First-principles data

HSE (33% exact exchange) with PBEsol spin-orbit shift predicts that CuBr–50% CuI solid solution with 10^16.35 cm⁻³ Li doping, grown at 225 °C (anion share 0.95) has an acceptor transition level relative to the VBM of 0.194 eV.
VASP (PBEsol with hybrid band edges) gives a cubic GaN crystal with 10^15.5 magnesium atoms per cubic centimeter, grown at 900 °C and anion share 1 in a hydrogen ambient of 10^−1 bar and subsequently heat-treated at 900 °C (remark: hydrogen from H2 or its compound with the anion, whichever gives it the lower chemical potential) an acceptor transition level relative to the VBM of 0.127 eV.
HSE (25% exact exchange, 33% in cubic BN) gives Be-doped BAs (10^17.7 cm⁻³) grown at 900 °C with an anion share of 1 an acceptor transition level relative to the VBM of 0.0488 eV.
HSE (33% exact exchange) gives Na-doped SnS (10^18.75 cm⁻³) grown at 480 °C with an anion share of 1 an acceptor transition level relative to the VBM of 0.00140 eV.
VASP (PBEsol with hybrid band edges) predicts that CuScO2:Mg ([Mg] = 10^20.7 cm⁻³, growth temperature 1100 °C, anion share 1, Cu share 1) has an acceptor transition level relative to the VBM of 0.256 eV.
VASP (PBEsol with hybrid band edges) gives ZnO grown in a hydrogen ambient (10^0 bar, 1050 °C, anion share 1) with Li at a doping level of 10^18 cm⁻³ and given a post-growth anneal at 1050 °C (remark: hydrogen from H2 or its compound with the anion, whichever gives it the lower chemical potential) an acceptor transition level relative to the VBM of 0.400 eV.
Our DFT code (r²SCAN) predicts that Na-doped Cu2O (10^17.1 cm⁻³) grown at 1000 °C with an anion share of 0.62 has an acceptor transition level relative to the VBM of 0.145 eV and a log10(compensating charge concentration [cm^-3]) of 16.81.
HSE (33% exact exchange) defect calculations gives GaP, doped with 10^17.2 cm⁻³ Zn, grown at 500 °C with anion share 0 and 10^−2 bar of hydrogen, annealed at 500 °C an acceptor transition level relative to the VBM of 0.0474 eV.
VASP (PBEsol) predicts that Ge, doped with 10^20.7 cm⁻³ Ga and 10^20.1 cm⁻³ Sb, grown at 900 °C has an acceptor transition level relative to the VBM of 0.00790 eV and a common logarithm of the solubility per cubic centimeter of 21.01.
HSE (33% exact exchange) with PBEsol spin-orbit shift gives GaAs with 50% GaSb, doped with 10^19.3 cm⁻³ Zn, grown at 550 °C with anion share 0.3 an acceptor transition level relative to the VBM of 0.0171 eV.
VASP (PBEsol with hybrid band edges) predicts that cubic-phase GaN containing 10^15.7 magnesium atoms/cm³ and 10^19 indium atoms/cm³, grown in 10^0 bar of hydrogen at 900 °C (anion share 1) and subsequently heat-treated at 850 °C (remark: hydrogen from H2 or its compound with the anion, whichever gives it the lower chemical potential) has an acceptor transition level relative to the VBM of 0.127 eV.
VASP (PBEsol with hybrid band edges) gives Ga2O3, doped with 10^18 cm⁻³ Mg, grown at 800 °C with anion share 0.9 and 10^−2 bar of hydrogen, annealed at 700 °C (remark: hydrogen from H2 or its compound with the anion, whichever gives it the lower chemical potential) an acceptor transition level relative to the VBM of 1.14 eV.
HSE (33% exact exchange) with charged-cell correction gives GaAs, doped with 10^17.6 cm⁻³ Zn, grown at 500 °C with anion share 0.5 an acceptor transition level relative to the VBM of 0.0236 eV.
HSE (33% exact exchange) with charged-cell correction predicts that GeO2 grown in a hydrogen ambient (10^−0.5 bar, 1300 °C, anion share 1) with Al at a doping level of 10^16 cm⁻³ and given a post-growth anneal at 900 °C (remark: hydrogen from H2 or its compound with the anion, whichever gives it the lower chemical potential) has an acceptor transition level relative to the VBM of 0.692 eV.
VASP (PBEsol with hybrid band edges) gives GaSb grown in a hydrogen ambient (10^−3 bar, 700 °C, anion share 0.6) with Zn at a doping level of 10^20.52 cm⁻³ and given a post-growth anneal at 350 °C an acceptor transition level relative to the VBM of 0.0107 eV and a common logarithm of the solubility per cubic centimeter of 20.36.
HSE (33% exact exchange) gives Na-doped SnSe (10^17.5 cm⁻³) grown at 480 °C with an anion share of 1 an acceptor transition level relative to the VBM of 0.00300 eV.